{"formula": "amorphous gallium zinc oxide with an atomic Ga:Zn ratio of 1:5", "case": "Zn atom (neighbours O at 1.92, 1.96, 1.97 and 2.06 Å; nearest metal Zn at 2.77 Å; 4.67 Å from the defect) at an O vacancy (charge +1; the missing O was bonded to 4 Zn; nearest metals Zn at 1.8 Å, Zn at 2.0 Å, Zn at 2.2 Å, Zn at 2.7 Å and Zn at 3.6 Å)", "xc": "r2SCAN", "remark": "a learned potential made the glass; this form is never the stable one in HSE06", "s-channel spin population in the atom's projector augmented-wave sphere [electrons]": 0.002, "p contribution to the atom's net spin in its projector augmented-wave (PAW) sphere [electrons]": 0.002, "on-site d spin population (PAW sphere) [electrons]": 0.001}
{"formula": "Al(N(CH3)2)2Cp adsorbed on the Al/Rh-terminated RhAl(110) surface", "xc": "rev-vdW-DF2", "remark": "some starts fell apart, so it may be short-lived", "adsorption zero-point energy difference, adsorbed minus free state [eV]": 0.05, "net charge of the adsorbed species by Bader analysis [e]": -0.12, "ΔΦ_ads at an area of 1.77 nm² per adsorbate [eV]": -1.10, "largest harmonic frequency of the adsorbed species [1/cm]": 3101}
{"formula": "clean AlN(0001) 2x2, Al adatom model", "case": "reaction GaH(g) → GaH* (adsorption of a growth species), 1.00 nm² cell", "xc": "RPBE//r2SCAN+rVV10", "remark": "not checked against measurements; includes a rearrangement of the surface", "adsorption energy Ead (more negative means stronger binding) [eV]": -2.32}
{"formula": "the gas-phase reaction GaCl2(NHtBu) → GaCl2(NH2) + Me2C=CH2", "xc": "ωB97M-V//PBE0-D3(BJ)", "remark": "not checked against measurements", "single-step barrier height in enthalpy at 298 K [kJ/mol]": 291.3, "ΔG^‡ for one step at 298 K, 1 bar [kJ/mol]": 290, "ΔG^‡ for one step at 500 K, 1 bar [kJ/mol]": 289, "ΔG^‡ for one step at 700 K, 1 bar [kJ/mol]": 288}
{"formula": "aqueous [Ru(C2H6NO)(H2O)4]²⁺", "case": "octahedral, doublet, ligand bound by 1 alcohol O and 1 amine N; ligand, in any protonation state: ethanolamine", "xc": "B3LYP-D4/C-PCM with no outer waters", "bond length from Ru to the ligand's alcohol O [Å]": 1.912, "ruthenium–amine nitrogen bond length [Å]": 2.077, "shortest Ru–Ow bond distance [Å]": 2.074, "longest Ru–O(aqua) distance [Å]": 2.157}
{"formula": "cubic AlRu", "sg": "Pm-3m, #221", "case": "freestanding nanowire (growth direction [110], diameter 0.57 nm), 8 atoms per repeat, as Al4Ru4", "xc": "PBEsol on rescaled r2SCAN geometries", "remark": "functionals differ widely on its moments; its moments gain little, and may vanish with more k-points; another spin state competes", "electronic density of states at the Fermi energy, N(EF) [states/(eV atom)]": 1.15}
{"formula": "bare W(110) versus amorphous Si3N4 with 4.3 NH2 and 4.3 NH per nm²", "case": "initial uptake of MoCl5 after the inhibitor tris(dimethylamino)(methyl)silane (100 Pa; a full layer wherever it stays), precursor at 10 Pa", "xc": "transition-state theory on rev-vdW-DF2//r2SCAN+rVV10 (no better than guessing on published processes)", "remark": "this method missed its lab check on sticking probabilities; first steps on ideal surfaces, not a film's selectivity; one patch of a glass that a learned potential made; the slab has a lower form; this approach missed its lab check on selectivity; uptake on Si3N4 may be too high; uptake on W(110) may be too high", "log10 of the ratio of the uptake rate on W(110) to that on Si3N4 at 250 °C": 0.0, "log10 of the ratio of the uptake rate on W(110) to that on Si3N4 at 400 °C": 0.5}
{"formula": "post-reaction complex of the ligand exchange InF3 + Al(C2H5)3 → In(C2H5)F2 + Al(C2H5)2F in the gas phase", "case": "singlet", "xc": "PW6B95-D3(BJ)//ωB97X-D3(BJ)", "remark": "not checked against measurements", "enthalpy at 298 K with respect to the infinitely separated reactants [kJ/mol]": -370.1}
{"formula": "a-Si2N2O (1.7 NH2 nm⁻², 3.4 OH nm⁻², 3.4 NH nm⁻²)", "case": "etch step (*O)SiF3 + HF(g) → *OH + SiF4(g) (HF breaking the last Si-O back bond; once the site has reacted with 2 HF; the site also has a dative bond to *NH2), at the Si that starts bonded to F at 1.64, F at 1.64, F at 1.67, N at 1.75 and O at 1.77 Å, whose 1.77 Å bond breaks, 1.18 nm² cell", "xc": "HSE06-D3(BJ)//r2SCAN+rVV10", "remark": "r2SCAN+rVV10 missed its lab check on barriers; a higher saddle may lie on the way; its edge-sharing tetrahedra may be unusually reactive; one patch of a glass that a learned potential made; one site of one small amorphous model; the reference surface relaxed to a lower form; the saddle covers only a later part of the step; the surface is metastable, as it has a lower form", "reaction barrier measured from the adsorbed initial state [eV]": 1.88, "TS energy relative to isolated reactants [eV]": 1.21}
{"formula": "pristine NiSi(010) in the Pnma setting with b as the smallest lattice parameter", "case": "O atom (bonded to H and C, and to Si of the surface) of intact adsorbed EtOH, coverage 0.89 per nm²", "xc": "PBEsol ΔSCF on r2SCAN+rVV10 geometries", "remark": "not checked against measurements; the thin slab distorts; the surface is metastable, as it has a lower form", "core-level O 1s binding-energy shift (relative to O bonded to H and C in gaseous EtOH, after adding the adsorbate-free surface's work function) [eV]": -0.21}
{"formula": "non-crystalline In–Ga–Zn oxide with [In]:[Ga]:[Zn] = 5:1:3", "case": "O atom (bonded to 4 In; 3.65 Å from the defect) at an O vacancy (charge +2; the missing O was bonded to 4 In; nearest metals In at 2.2 Å, In at 2.4 Å, In at 2.4 Å, In at 2.4 Å and Zn at 3.6 Å)", "xc": "HSE06 on r2SCAN geometries", "remark": "such values missed their lab check; a learned potential made the glass", "¹⁷O quadrupole coupling C_Q (eQV_zz/h) [MHz]": -2.18}
{"formula": "hexagonal SnLuLi", "sg": "P63mc, #186", "case": "r2SCAN structure", "xc": "PBEsol + Boltzmann transport with a constant relaxation time", "remark": "the same calculation in r2SCAN missed its lab check on Hall coefficients for a constant mean free path; a component's sign depends on the scattering that is assumed", "weak-field ordinary Hall coefficient at 295 K with the magnetic field along the a axis [×10⁻¹⁰ m³/C]": -1.98, "low-field ordinary Hall coefficient RH at 295 K for B ∥ c [×10⁻¹⁰ m³/C]": 8.99, "orientation-averaged normal Hall coefficient at 295 K (low field, negative for n-type conduction) [×10⁻¹⁰ m³/C]": 1.68}
{"formula": "Mn on W's site beside a vacancy of S in free-standing monolayer 2H-WS2", "xc": "rev-vdW-DF2", "remark": "such values missed their lab check", "(-1/-2) CTL above the VBM [eV]": 2.68, "(-1/-2) CTL below the CBM [eV]": -0.82, "vacuum-aligned ε(-1/-2) [eV]": -3.25}
{"formula": "gaseous Si(NHMe)", "case": "name: (methylamido)silicon", "xc": "ωB97X-D3(BJ)", "interatomic distance d(Si-N) [Å]": 1.703}
{"formula": "fluorinated α-Al2O3(0001) with 15.3×10¹⁴ F/cm²", "case": "reaction AlI2* + F* + SiI4(g) → AlI3* + SiFI3(g) at a top Al atom (originally bonded to 3 O and 3 F), 1.37 nm² cell", "xc": "rev-vdW-DF2//r2SCAN+rVV10", "remark": "not checked against measurements", "energy of reaction for ligand uptake [eV]": 0.37}
{"formula": "perovskite-structured BaTiO3", "case": "(001) film at 0% biaxial strain, space group R3m, pseudocubic axes a ≤ b, single domain at 0 K and fixed strain", "xc": "PBEsol", "remark": "the same calculation in r2SCAN+rVV10 missed its lab check; the cell is polar, so this may be a frozen ferroelectric's response", "average total (electronic + ionic) dielectric constant": 56.5, "out-of-plane ε(0)": 55.6, "zero-frequency relative permittivity along a": 57.0, "total (electronic + ionic) dielectric constant along b": 57.0, "static dielectric constant along c": 55.5}
{"formula": "elementary step TiBr2* + H* ⟶ TiBr* + HBr* on Al-terminated γ-phase TiAl(110)", "xc": "rev-vdW-DF2", "Ti-Br bond length in the transition state (breaking bond) [Å]": 4.23, "d(Br–H) at the transition state for the incipient bond [Å]": 1.62, "rigid-slab imaginary frequency at the first-order saddle point, given as a positive number [1/cm]": 126, "net Bader charge of the adsorbate at the transition state [e]": -0.28, "ΔZPE‡ (forward) [eV]": -0.09}
{"formula": "GeH4 on pristine cubic (bixbyite) Y2O3(111)", "case": "coverage 0.52 per nm², intact", "xc": "r2SCAN+rVV10", "net charge of the adsorbed species by Bader partitioning [e]": 0.00, "E_vac(after adsorption) − E_vac(before adsorption) [eV]": -0.20}
{"formula": "ferroelectric ZrO2 (space group Pca2_1) doped with yttrium at 12.5% of the cation sites in clusters of neighboring atoms and compensated by vacancies at 3.12% of the oxygen sites", "case": "stress-free, Zr28Y4O62 cell", "xc": "r2SCAN+rVV10", "remark": "the polar phase is strongly distorted", "one third of the trace of the static dielectric tensor at fixed strain": 27.9, "average high-frequency dielectric constant ε∞": 4.87, "static dielectric constant along the long a axis at fixed strain": 22.6, "low-frequency dielectric constant along [010], clamped cell": 27.5, "static dielectric constant along the polar c axis at fixed strain": 33.7}
{"formula": "bare Cu(111) surface", "case": "reaction Hf(NMe2)4 → Hf(NMe2)3* + NMe2* (Hf(NMe2)4 = tetrakis(dimethylamido)hafnium) at a full inhibitor layer of 2,2,6,6-tetramethyl-3,5-heptanedione (enol) (bound by Hthd → C11H19O2* + ½ H2; 1.3 per nm²), 1.48 nm² cell", "xc": "optB88-vdW//r2SCAN+rVV10", "remark": "not checked against measurements; the inhibitors move aside, over an unknown barrier", "ΔE, separated reactants → adsorbed products [eV]": 0.41}
{"formula": "missing O atom with F added, near the boundary of amorphous HfO2 on amorphous InGa3Zn2O8", "case": "1.4 Å into the amorphous InGa3Zn2O8 from interface 1", "xc": "HSE06", "remark": "one site in one model; includes a wider rearrangement of the stack; a lower structure may be missing; not checked against measurements", "passivation reaction energy referenced to F2 molecules, with the Fermi level at mid-gap of amorphous InGa3Zn2O8 (negative = exothermic) [eV]": -1.81, "ΔE of the reaction defect + HF → passivated defect + 1/2 H2 at EF = midgap of amorphous InGa3Zn2O8 (ΔE < 0 exothermic) [eV]": 1.10}
{"formula": "surface reaction Mo(CH2CHCH2)2(ads) + O(ads) → Mo(CH2CHCH2)(ads) + CH2CH(CH2)O(ads) on Mo(110)", "xc": "optB88-vdW//rev-vdW-DF2", "remark": "the same calculation in rev-vdW-DF2 missed its lab check; only an estimate, as no saddle converged", "transition-state energy relative to the separately adsorbed reactants [eV]": 2.60}
{"formula": "amorphous InGaZnO4 (cooled at 270 K/ps)", "case": "O atom (bonded to 1 In, 1 Ga and 1 Zn at 1.81 to 2.16 Å), defect-free, quenched sample 5", "xc": "LAK on r2SCAN geometries", "remark": "such values missed their lab check; a learned potential made the glass; the sign means little, as η is near 1", "¹⁷O quadrupole coupling C_Q (eQV_zz/h) [MHz]": -3.69}
{"formula": "InN", "case": "C_In defect, with chemical potentials relative to the elements of 0 eV for C and 0 eV for In", "xc": "r2SCAN with HSE06 band edges + a hydrogenic model with r2SCAN's band mass", "remark": "an unsure finite-size correction; not checked against measurements", "formation energy E_f of the defect with charge 0 for a Fermi level at the top of the valence band [eV]": 3.23}